First-principles data

scalar-relativistic CCSD(T) gives a free pair of neutral krypton and tantalum atoms (lowest-energy electronic solution found, classical scattering integral over the repulsive part of the pair potential, energy as E$_{CM}$) (remark: not checked against measurements) a diffusion cross section at 100 eV of 5.13 Å², a diffusion cross section at 300 eV of 3.21 Å² and a diffusion cross section at 1000 eV of 1.78 Å².
ωB97X-D3(BJ) predicts that gaseous Se(OH)(OMe)⁻ (doublet, anion of: hydroxo(methoxo)selenium) has a shortest Se–O bond length (central atom to ligand) of 1.993 angstrom, a center-to-ligand d$_{max}$(Se–O) of 2.005 angstrom and a ∠O–Se–O of 161 degrees.
harmonic transition-state theory on rev-vdW-DF2 predicts that the surface reaction Ti(C$_6$H$_6$)$_2$(a) → Ti(C$_6$H$_6$)(a) + C$_6$H$_6$(a) over Al-terminated TiAl(110) (γ phase) (remark: this method missed its lab check on barriers; the saddle is mainly another motion than the bond's breaking) has a log10 of the forward rate constant in s⁻¹ at 200 °C of 0.8, a log10 of the forward rate constant in s⁻¹ at 300 °C of 2.9, a log10 of the forward rate constant in s⁻¹ at 400 °C of 4.3, a base-10 logarithm of the per-site reverse rate constant in s⁻¹ at 300 °C and unit coverages of -10.7 and a log10 of the fraction of gas-phase collisions with the surface that lead to reaction at 300 °C of -7.9.
DFT (PBEsol) gives the band of the bend of OH bonded to Ru and Si (one mode per cell) at the reacting site after the step O-H* + Ru(EtCp)(dmpd) → O-Ru(EtCp)* + Hdmpd (dmpd = 2,4-dimethylpentadienyl) on OH-terminated α-cristobalite SiO$_2$(101) with 4.9 single Si-OH groups per nm² (1.6 nm² supercell) (remark: such values missed their lab check in r2SCAN+rVV10; the product may have lower forms) a wave number (harmonic) of 930 cm⁻¹.
PBEsol (partly with r²SCAN force constants) + T-matrix and Boltzmann transport gives substitutional Rh on the Mg site in MgO (magnesium monoxide) in No. 225 (+1 charge state, excluding phonon scattering by free carriers) (remark: the same calculation in r2SCAN missed its lab check on dopants that give free carriers; the defect's scattering is probably a little low) a κ$_{ph}$ (T = 300 K, n$_{def}$ = 1 × 10¹⁷ cm⁻³) of 54.2 W/(m·K), a phonon thermal conductivity at 300 K and a defect density of 1 × 10¹⁸ cm⁻³ of 54.0 W/(m·K), a κ$_L$ at 300 K with 1 × 10¹⁹ defects/cm³ of 52.2 W/(m·K), a κ$_{ph}$ (T = 300 K, N$_{def}$ = 1 × 10²⁰ cm⁻³) of 41.8 W/(m·K) and a κ$_L$ at 300 K with 1 × 10²¹ defects/cm³ of 20.2 W/(m·K).
transition-state theory on rev-vdW-DF2//r²SCAN+rVV10 gives the reaction C5H7O2* + H2O → Hacac + OH* at a full inhibitor layer of acetylacetone (enol) (bound by Hacac → C5H7O2* + ½ H2; 2.5 per nm²) on Ru (0001), bare (lateral cell area 1.57 nm², under 10 Pa of gas) (remark: r2SCAN+rVV10 missed its lab check on layers' densities and losses; a higher saddle may lie on the way; the loss may only thin the layer) a base-10 logarithm of the per-site net rate in s⁻¹ at 150 °C, assuming no competing reactions of -2.6, a base-10 logarithm of the per-site net rate in s⁻¹ at 250 °C, assuming no competing reactions of -1.6, a base-10 logarithm of the per-site net rate in s⁻¹ at 350 °C, assuming no competing reactions of -1.2 and a base-10 logarithm of the per-site net rate in s⁻¹ at 450 °C, assuming no competing reactions of -1.0.
harmonic transition-state theory on r²SCAN+rVV10//rev-vdW-DF2 predicts that CH$_3$OH* → CH$_2$OH* + H* on Rh(111) precovered with 9.9 CO/nm² (1.01 nm² surface supercell) (remark: the same calculation in rev-vdW-DF2 missed its lab check on clean surfaces' barriers; the barrier may be too high, as the path starts above the reactants' lowest state; any barrier to entering the layer is left out; the slab's lower magnetic state isn't used) has a base-10 logarithm of the reaction probability per incident gas molecule at 300 °C, if not blocked by the layer of -3.7.
HSE06-D3(BJ)//r²SCAN+rVV10 gives the reaction N-H* + HfCp(NMe2)3 → N-Hf(C5H5)(NMe2)2* + HNMe2 (first ligand exchange) on β-Si3N4(0001) with 6.0 NH2 and 6.0 NH per nm² (1.50 nm² cell) (remark: r2SCAN+rVV10 missed its lab check on barriers; includes a rearrangement after desorption) an overall kinetic barrier for reaction and desorption (largest cumulative climb between any state and a later one) of 1.16 eV.